Simulation summary

Within r2SCAN meta-GGA, DyCuAs$_2$ in P4/nmm is found to have a Dy 5d orbital occupancy per atom of 2.2, a Cu 3d orbital occupancy per atom of 9.7, a normalized first moment of the occupied Cu 3d projected density of states about E$_F$ of -3.03 eV, an As 4s orbital occupancy per atom of 1.6, a normalized first moment of the occupied As 4s projected density of states about E$_F$ of -11.10 eV and an As 4p orbital occupancy per atom of 3.7. AgAuSnSe$_4$ in Imma was studied in r2SCAN+rVV10, where its Sn 5p orbital occupancy per atom equals 2.0, its Se 4p orbital occupancy per atom equals 4.5 and its normalized first moment of the occupied Se 4p projected density of states about E$_F$ equals -3.41 eV. Sc$_4$RhPd$_2$ in R$\bar{3}$m was studied in r2SCAN meta-GGA, where its Sc 3d orbital occupancy per atom equals 1.7, its normalized first moment of the occupied Sc 3d projected density of states about E$_F$ equals -2.17 eV, its Rh 4d orbital occupancy per atom equals 8.4, its normalized first moment of the occupied Rh 4d projected density of states about E$_F$ equals -2.80 eV, its Pd 4d orbital occupancy per atom equals 9.2 and its normalized first moment of the occupied Pd 4d projected density of states about E$_F$ equals -4.02 eV. Within r2SCAN+U, Sr$_2$CaNpO$_6$ in P2$_1$/c is found to have a Np 6d orbital occupancy per atom of 1.7, a centre of gravity of the occupied Np 6d states with respect to the top of the valence band of -2.84 eV, a Np 5f orbital occupancy per atom of 3.6, a centre of gravity of the occupied Np 5f states with respect to the top of the valence band of -1.12 eV, an O 2p orbital occupancy per atom of 4.9 and a centre of gravity of the occupied O 2p states with respect to the top of the valence band of -1.65 eV. SrPtN in P4/mmm was studied in r2SCAN meta-GGA, where its Pt 5d orbital occupancy per atom equals 8.6, its normalized first moment of the occupied Pt 5d projected density of states about E$_F$ equals -3.94 eV, its N 2p orbital occupancy per atom equals 4.4 and its normalized first moment of the occupied N 2p projected density of states about E$_F$ equals -4.68 eV. Within r2SCAN+U, Cs2GaNpBr6 in C2/m is found to have a Np 5f orbital occupancy per atom of 4.2, a centre of gravity of the occupied Np 5f states with respect to the top of the valence band of -0.55 eV, a Br 4p orbital occupancy per atom of 5.5 and a centre of gravity of the occupied Br 4p states with respect to the top of the valence band of -2.65 eV. ThSe$_3$ in P2$_1$/m was studied in r2SCAN+rVV10, where its Th 6d orbital occupancy per atom equals 2.3, its Th 5f orbital occupancy per atom equals 0.6, its centre of gravity of the occupied Th 5f states with respect to the top of the valence band equals -1.28 eV, its Se 4p orbital occupancy per atom equals 4.3 and its centre of gravity of the occupied Se 4p states with respect to the top of the valence band equals -2.06 eV. CaInGaO$_4$ in Cmcm was studied in r2SCAN meta-GGA, where its Ga 4p orbital occupancy per atom equals 0.8, its centre of gravity of the occupied Ga 4p states with respect to the top of the valence band equals -2.95 eV, its O 2p orbital occupancy per atom equals 5.0 and its centre of gravity of the occupied O 2p states with respect to the top of the valence band equals -1.85 eV. Y$_3$Ir$_2$In$_3$ in P$\bar{6}$2m was studied in r2SCAN meta-GGA, where its In 5p orbital occupancy per atom equals 2.1 and its normalized first moment of the occupied In 5p projected density of states about E$_F$ equals -2.49 eV. Within r2SCAN meta-GGA, Ni$_8$Ge$_2$P in Immm is found to have a P 3p orbital occupancy per atom of 3.8 and a normalized first moment of the occupied P 3p projected density of states about E$_F$ of -5.92 eV. Within r2SCAN+rVV10, Cs$_3$AcSb$_2$Te$_6$ in C2/m is found to have a Cs 5p orbital occupancy per atom of 6.0, a centre of gravity of the occupied Cs 5p states with respect to the top of the valence band of -8.65 eV, an Ac 6d orbital occupancy per atom of 1.9, an Ac 5f orbital occupancy per atom of 0.4, a centre of gravity of the occupied Ac 5f states with respect to the top of the valence band of -2.76 eV and a Sb 5s orbital occupancy per atom of 2.0. La2Zr2O5Te2 in I4/mmm was studied in r2SCAN+rVV10, where its O 2p orbital occupancy per atom equals 4.9, its centre of gravity of the occupied O 2p states with respect to the top of the valence band equals -4.79 eV, its Te 5s orbital occupancy per atom equals 1.7, its centre of gravity of the occupied Te 5s states with respect to the top of the valence band equals -10.19 eV, its Te 5p orbital occupancy per atom equals 4.4 and its centre of gravity of the occupied Te 5p states with respect to the top of the valence band equals -1.73 eV.